Computed values

[r²SCAN, over all directions] orpiment (As₂S₃): average electron effective mass = 1.36 m₀
[r²SCAN, over all directions] Cs12Ag6Bi5AuCl36 (space group C2/m): average electron effective mass = 8.26 m₀
[r²SCAN+rVV10, without spin-orbit coupling, over all directions] MgCdTe2 (space group Pna21): average electron effective mass = 0.17 m₀
[HSE06 with spin-orbit coupling where it matters, over all directions] Ga2Ge2O7 (space group P21/c), carriers: electrons: average electron effective mass = 0.33 m₀
[r²SCAN+rVV10] O24 S2 Se4 Sn3 (space group P-1): average electron effective mass = 0.70 m₀
[r²SCAN+rVV10, without spin-orbit coupling, over all directions] ferroelectric LiTaO₃: average electron effective mass = 1.37 m₀
[r²SCAN, without spin-orbit coupling, over all directions] Ag2 Be1 Se4 Si1 (space group I-4): average electron effective mass = 0.18 m₀